Simulation summary

At the DFT-r2SCAN level, ThCr2Si2-type CeIr<sub>2</sub>Si<sub>2</sub> shows a 400–700 nm absorption cross section per volume of a sphere in water in the small-particle limit of 15 μm²/μm³ and a 700–1350 nm absorption cross section per volume of a sphere in water in the small-particle limit of 4.5 μm²/μm³.
Measurements on SnS (Pnma) find a hole mass of 0.2 m_e (orthorhombic, single crystal, in the basal plane, infrared free-carrier reflection) and a hole mass of 0.95 m_e (orthorhombic, density-of-states). At the r²SCAN+rVV10 level, herzenbergite (SnS) shows a hole mass along the b-axis of 0.15 mₑ, a hole effective mass along a of 0.25 mₑ and a hole effective mass along the c axis of 1.0 mₑ.
At the DFT-r2SCAN level, LaYPd5Si2 in P4/mmm shows a plasma frequency ω<sub>p</sub> of 3.37 eV, a Fermi-surface rms average of v<sub>F</sub> of 4.80 ×10⁵ m/s, a bulk resistivity × electron mean free path of 22.4 ×10⁻¹⁶ Ω m², a smallest principal plasma frequency of 3.19 eV, a plasma frequency along the direction where it is highest of 3.45 eV and a product of bulk resistivity and mean free path (ρ<sub>0λ</sub>) along the optimal axis of 20.8 ×10⁻¹⁶ Ω m².
At the DFT-r2SCAN level, CaLaAuGe in F-43m shows a mean net atomic charge of Ca from Bader analysis of 1.38 e, a mean net atomic charge of La from Bader analysis of 1.49 e, a mean net atomic charge of Au from Bader analysis of -1.30 e and a mean net atomic charge of Ge from Bader analysis of -1.58 e.
At the DFT-r2SCAN level, orthorhombic Ba<sub>3</sub>PaF<sub>10</sub> in Cmcm, no. 63 shows a nearest-neighbour Pa–F distance of 2.21 Å and a nearest-neighbour Ba–F distance of 2.63 Å.
According to DFT-r2SCAN, Ca2ScSbO6 in P21/m has a stiffness matrix element C<sub>11</sub> of 261 GPa, a stiffness matrix element C<sub>12</sub> of 91.2 GPa, a stiffness matrix element C<sub>13</sub> of 113 GPa, a stiffness matrix element C<sub>22</sub> of 292 GPa, a stiffness matrix element C<sub>23</sub> of 92.4 GPa and a stiffness matrix element C<sub>33</sub> of 285 GPa.
According to r²SCAN+rVV10, monoclinic C<sub>12</sub>H<sub>24</sub>N<sub>2</sub>O<sub>2</sub> in P2<sub>1</sub>/c, no. 14 has a n(C 2p) per atom summed over filled states of 2.9, a centroid of the occupied C 2p PDOS (E<sub>VBM</sub> = 0) of -4.55 eV, a n(H 1s) per atom summed over filled states of 0.7, a centroid of the occupied H 1s PDOS (E<sub>VBM</sub> = 0) of -4.92 eV, a n(O 2p) per atom summed over filled states of 4.8 and a centroid of the occupied O 2p PDOS (E<sub>VBM</sub> = 0) of -3.22 eV.
According to r²SCAN+rVV10, monoclinic BaSiAs<sub>2</sub> in C2/c, no. 15 has a volume of 27.0 Å³ per atom.
According to DFT-r2SCAN, V2Rh3Ir3 in Pm has a mean V Bader volume of 8.7 Å3, a mean Rh Bader volume of 14.2 Å3 and a mean Ir Bader volume of 16.2 Å3.
According to DFT-r2SCAN, Mn2RhPt5 in Pbam has a mean net atomic charge of Mn from Bader analysis of 1.09 e, a mean net atomic charge of Rh from Bader analysis of -0.06 e and a mean net atomic charge of Pt from Bader analysis of -0.43 e.
According to DFT-r2SCAN, orthorhombic ErPdSn in Pnma, no. 62 has an imaginary part of the interband dielectric function at 3 eV of 9.8 and an imaginary part of the interband dielectric function at 5 eV of 8.8.
According to DFT-r2SCAN, orthorhombic Sc<sub>3</sub>IrZn<sub>2</sub> in Cmmm, no. 65 (remark: metallic, and in good metals electrons carry most of the heat) has a Pugh ratio (K/G) of 2.06, a longitudinal speed of sound of 4.91 km s⁻¹, a S-wave velocity V<sub>S</sub> of 2.67 km s⁻¹, a Debye-averaged speed of sound of 2.97 km s⁻¹, a Debye characteristic temperature of 340 K and an amorphous limit of the lattice thermal conductivity of 0.84 W m-1 K-1.